DFT results

GGA-PBEsol run on Sn3S2Se (I4/mmm) finished: formation enthalpy = -0.4 eV/atom
SevenNet-0+D3(BJ) (machine-learned potential) run on ordered In0.5Ga0.5O (#160) finished: formation enthalpy = -1.3 eV/atom
SevenNet-0 (machine-learned potential) run on K3NbO8 (I-42m) finished: formation enthalpy = -1.4 eV/atom
GGA-PBE run on PbWO5 (Pm) (remark: doubtful: it includes the strain energy of another functional's geometry) finished: formation enthalpy = -1.6 eV/atom
GGA-PBEsol run on La2ZnVO6 (lanthanum zinc vanadium oxide) (#123) finished: formation enthalpy = -2.8 eV/atom
SevenNet-0 (machine-learned potential) run on Fe2IrNi3B6 (iron iridium nickel boride) (#38) (remark: doubtful: it relaxed to a cell whose proportions differ from the given one's by over 8%) finished: formation enthalpy = -0.3 eV/atom
r²SCAN run on SrEu (Cmmm) finished: formation enthalpy = 0.0 eV/atom
GGA-PBEsol run on Y2AlP3 (yttrium aluminum phosphide) (#187) finished: formation enthalpy = -1.0 eV/atom
r²SCAN+rVV10 run on ordered PdSi0.25Ge0.75 (#146) (remark: doubtful: it includes the strain energy of another functional's geometry) finished: formation enthalpy = -0.3 eV/atom
SCAN run on ordered Sn2.5Ge0.5C2 (#160) (remark: doubtful: it includes the strain energy of another functional's geometry) finished: formation enthalpy = 0.8 eV/atom
GGA-PBEsol run on Na2AuSn (F-43m) finished: formation enthalpy = -0.3 eV/atom
LDA run on L12 TiNi3 finished: formation enthalpy = -0.5 eV/atom; vs experiment: TiNi3 (P63/mmc): formation enthalpy -140.3 kJ/mol, or -0.3635 eV/atom
MACE-MPA-0 (machine-learned potential) run on Hf3GeO8 (P-4m2) finished: formation enthalpy = -3.1 eV/atom
GGA-PBE run on BiInGa2O6 (bismuth indium gallium oxide) (#164) finished: formation enthalpy = -1.5 eV/atom
PBE+U run on TlFeW2O8 (thallium iron tungsten oxide) (#13) finished: formation enthalpy = -2.0 eV/atom
rev-vdW-DF2 run on Co2PBr (#187) finished: formation enthalpy = 0.1 eV/atom